| Formula | Space group | System | Theory | Remark | Result |
|---|---|---|---|---|---|
| Ni₂Pt₃ | P-1 | gallium interstitial defect | r2SCAN meta-GGA | with one Ni atom pushed out of its site, with the framework broken | interstitial gallium binding energy -1.34 eV |
| Hf₈N₅ | P-4m2 | gallium interstitial defect | r2SCAN meta-GGA | - | interstitial gallium binding energy -2.53 eV; volume change on inserting one Ga atom 16.0 Å3; change in total magnetic moment of the cell on adding one Ga atom 0.00 Bohr magnetons |